According to RPBE on r²SCAN geometries, an extra Ga atom in amorphous Ta4N (relaxed from the largest voids, mean over sites) (remark: the same calculation in r2SCAN missed its lab check; a learned potential made the glass; single hops understate the barrier to diffusion) has a barrier of the easiest single hop of 1.98 eV and a solution energy at the easiest hop's saddle (against bulk Ga) of 1.49 eV. According to r2SCAN, Zn_i in amorphous Hf41Si11N48 (optimized from starting points in the largest free-volume pockets, avg. over sites) (remark: this method missed its lab check; a learned potential made the glass; some hops don't start from their lowest state; other atoms move most in some hops; single hops understate the barrier to diffusion) has a barrier of the easiest single hop of 0.98 eV and a solution energy at the easiest hop's saddle (against bulk Zn) of 1.78 eV. At the RPBE on r²SCAN geometries level, Zn_i in amorphous Ta50C25N25 (optimized from starting points in the largest free-volume pockets, avg. over sites) (remark: the same calculation in r2SCAN missed its lab check; a learned potential made the glass; single hops understate the barrier to diffusion) shows a barrier of the easiest single hop of 1.41 eV and a solution energy at the easiest hop's saddle (against bulk Zn) of 2.48 eV. At the PBEsol on r²SCAN geometries level, Pt_i in amorphous Ru50Ti50 (optimized from starting points in the largest free-volume pockets, avg. over sites) (remark: the same calculation in r2SCAN missed its lab check; a learned potential made the glass; single hops understate the barrier to diffusion) shows a barrier of the easiest single hop of 1.17 eV. According to RPBE on r²SCAN geometries, Pd_i in amorphous Ta4N (optimized from starting points in the largest free-volume pockets, avg. over sites) (remark: the same calculation in r2SCAN missed its lab check; a learned potential made the glass; single hops understate the barrier to diffusion) has a barrier of the easiest single hop of 1.93 eV and a solution energy at the easiest hop's saddle (against bulk Pd) of 1.36 eV. At the PBEsol on r²SCAN geometries level, Be_i in amorphous Ni55W45 (optimized from starting points in the largest free-volume pockets, avg. over sites) (remark: the same calculation in r2SCAN missed its lab check; a learned potential made the glass; single hops understate the barrier to diffusion) shows a barrier of the easiest single hop of 1.27 eV. At the RPBE on r²SCAN geometries level, In_i in amorphous TaC (optimized from starting points in the largest free-volume pockets, avg. over sites) (remark: the same calculation in r2SCAN missed its lab check; a learned potential made the glass; the glass settled further at some sites; other atoms move most in some hops; some hops don't start from their lowest state; single hops understate the barrier to diffusion) shows a barrier of the easiest single hop of 1.61 eV and a solution energy at the easiest hop's saddle (against bulk In) of 2.95 eV. According to RPBE on r²SCAN geometries, K_i in amorphous W39Si23N38 (optimized from starting points in the largest free-volume pockets, avg. over sites) (remark: the same calculation in r2SCAN missed its lab check; a learned potential made the glass; other atoms move most in some hops; the glass settled further at some sites; single hops understate the barrier to diffusion) has a barrier of the easiest single hop of 2.55 eV and a solution energy at the easiest hop's saddle (against bulk K) of 3.69 eV.